First-principles data

Q: What does PBE0-D3(BJ)//ωB97X-D3(BJ) give for the gas-phase dissociative electron attachment e⁻ + InMe2(tBu) → InMe2 + tBu⁻ (remark: not checked against measurements)?
A: The E<sub>th</sub> (thermochemical, 0 K) is 2.26 eV.

Task: estimate the scalar-relativistic r²SCAN result for the selenium–molybdenum neutral-atom pair in isolation (lowest electronic state found).
Answer: highest occupied molecular orbital energy at a separation of 0.3 Å -3.81 eV, highest occupied molecular orbital energy at a separation of 0.35 Å -5.68 eV, highest occupied molecular orbital energy at a separation of 0.4 Å -5.60 eV, highest occupied molecular orbital energy at a separation of 0.45 Å -4.75 eV, highest occupied molecular orbital energy at a separation of 0.5 Å -3.93 eV and highest occupied molecular orbital energy at a separation of 0.6 Å -3.88 eV

Task: estimate the RPBE//r²SCAN+rVV10 result for the reaction Ga(OiPr)3* → Ga vacancy + Ga(OiPr)3(g) at a top Ga atom (originally bonded to 3 F and 2 O) on fluorinated (010)-oriented beta-phase Ga<sub>2</sub>O<sub>3</sub>, fluorine areal density 11.6×10¹⁴ cm⁻² (1.37 nm² cell) (remark: not checked against measurements; a state may be metastable; the surface is metastable, as it has a lower form).
Answer: E<sub>des</sub> of the etch product 1.22 eV

Task: estimate the HSE06 on r²SCAN+rVV10 geometries result for anatase TiO<sub>2</sub>:Ge (4 Ge_Ti per 8 f.u.) (one quasi-random cell, stress-free, space group P2221) (remark: not checked against measurements).
Answer: calculated bandgap energy 3.87 eV